Computed values

Within PET-OMat-S (machine-learned potential), monoclinic CrNb6 [C2/m, monoclinic] is found to have a ΔH_f of 0.1 eV atom⁻¹. Within HSE06 hybrid DFT, orthorhombic AlPd6Sb [Amm2, orthorhombic] (remark: doubtful: it includes the strain energy of another functional's geometry) is found to have a ΔH_f of -0.7 eV atom⁻¹. trigonal Hf3N6TaZr2 [P3m1, trigonal] was studied in rSCAN (remark: doubtful: it includes the strain energy of another functional's geometry), where its ΔH_f equals -1.8 eV atom⁻¹. Within DFT (PBEsol), rhombohedral NiPd2Sb4 [R-3m, rhombohedral] is found to have a ΔH_f of -0.3 eV atom⁻¹. cubic AgGaIrZn [F-43m, cubic] was studied in DFT (PBEsol), where its ΔH_f equals -0.1 eV atom⁻¹. monoclinic Ag6O7Si2 [C2/m, monoclinic] was studied in r2SCAN meta-GGA, where its ΔH_f equals -1.3 eV atom⁻¹. monoclinic Ag4Cu2OSSn2Te6 [Cm, monoclinic] was studied in MACE-MPA-0 (machine-learned potential), where its ΔH_f equals -0.2 eV atom⁻¹. cubic FeNi [Pm-3m, cubic] was studied in HSE06 hybrid DFT (remark: doubtful: it includes the strain energy of another functional's geometry), where its ΔH_f equals 0.0 eV atom⁻¹. Within AM05, tetragonal Al3GaLa2Pt4 [P-4m2, tetragonal] is found to have a ΔH_f of -1.0 eV atom⁻¹. Within DFT (PBEsol), CaSnS2 [Imma] is found to have a ΔH_f of -1.3 eV atom⁻¹. Within DFT (PBEsol), Ag2GeSiTe4 [Fmm2] is found to have a ΔH_f of 0.0 eV atom⁻¹. Within PET-MAD-S 1.6 (machine-learned potential), rhombohedral AgF6Pt [R-3, rhombohedral] is found to have a ΔH_f of -1.5 eV atom⁻¹. Within PET-OMat-S (machine-learned potential), triclinic MoTe6V2 [P-1, triclinic] (remark: doubtful: it includes the strain energy of another functional's geometry) is found to have a ΔH_f of -0.3 eV atom⁻¹. monoclinic Al4Bi4GaInP2 [Cm, monoclinic] was studied in DFT (PBEsol), where its ΔH_f equals 0.0 eV atom⁻¹. Within r2SCAN meta-GGA, rhombohedral CoNi3O8Sr [R-3m, rhombohedral] is found to have a ΔH_f of -1.4 eV atom⁻¹. Within HSE06 hybrid DFT, Ag2B2SSe3 [P1] (P1 order with 42% unlike pairs) is found to have a ΔH_f of -0.2 eV atom⁻¹. Within DFT-LDA, trigonal ReS7TeW3 [P3m1, trigonal] (remark: doubtful: it includes the strain energy of another functional's geometry) is found to have a ΔH_f of -0.7 eV atom⁻¹. Within r2SCAN meta-GGA, tetragonal CuFe2Zr3 [P4/mmm, tetragonal] is found to have a ΔH_f of 0.0 eV atom⁻¹. Within DFT (PBEsol), hexagonal Al2CGa [P63/mmc, hexagonal] is found to have a ΔH_f of 0.0 eV atom⁻¹. In3GaNSb3 [Pm] was studied in r2SCAN meta-GGA, where its ΔH_f equals -0.1 eV atom⁻¹. Within OFR2, cubic AgHgPd2 [Fm-3m, cubic] is found to have a ΔH_f of -0.2 eV atom⁻¹. tetragonal CoPt6Si7 [P4/mmm, tetragonal] was studied in BEEF-vdW, where its ΔH_f equals -0.2 eV atom⁻¹. triclinic Al5Ga3N8 [P1, triclinic] (P1 ordering, 50% unlike pairs) was studied in SevenNet-0+D3(BJ) (machine-learned potential), where its ΔH_f equals -1.2 eV atom⁻¹. Within HSE06 hybrid DFT, trigonal Mo2Se2TaTe4 [P3m1, trigonal] (remark: doubtful: it includes the strain energy of another functional's geometry) is found to have a ΔH_f of -0.5 eV atom⁻¹. Within HSE06 hybrid DFT, orthorhombic Al4N3P [Amm2, orthorhombic] (remark: doubtful: it includes the strain energy of another functional's geometry) is found to have a ΔH_f of -1.0 eV atom⁻¹. Within mBEEF, tetragonal Li2MgS4Ti [I-4, tetragonal] (remark: doubtful: it includes the strain energy of another functional's geometry) is found to have a ΔH_f of -1.5 eV atom⁻¹. hexagonal Co5Ru [P-62m, hexagonal] was studied in PET-OMat-S (machine-learned potential), where its ΔH_f equals 0.1 eV atom⁻¹. orthorhombic CN3Ti5W3 [Imm2, orthorhombic] was studied in SevenNet-l3i5 (machine-learned potential), where its ΔH_f equals -0.8 eV atom⁻¹. Within RPA@r2SCAN, CsBiSe2 [R3m] (remark: doubtful: it includes the strain energy of another functional's geometry) is found to have a ΔH_f of -0.9 eV atom⁻¹. cubic Au6SnSr2 [Fm-3m, cubic] was studied in MS1, where its ΔH_f equals -0.6 eV atom⁻¹. Within r2SCAN meta-GGA, tetragonal B2MgO4 [I4/m, tetragonal] is found to have a ΔH_f of -2.6 eV atom⁻¹. trigonal S2Se4Ta2Ti [P3m1, trigonal] was studied in TM (remark: doubtful: it includes the strain energy of another functional's geometry), where its ΔH_f equals -1.0 eV atom⁻¹.